Calculated properties

compound  space group  system  theory  volume [Å³ per atom]
SnAuLa  P6_3mc  (0001)-plane biaxial strain: -2%  hybrid DFT (HSE06)  26